Crystal  Case  Functional  Shortest adsorbate-to-substrate N–Mo bond distance [Å]  d_N–H of the adsorbed species [Å]
NH₂ on Mo(321) with 12.6 preadsorbed NH per nm²  lateral cell area: 1.11 nm²  rev-vdW-DF2  2.17  1.02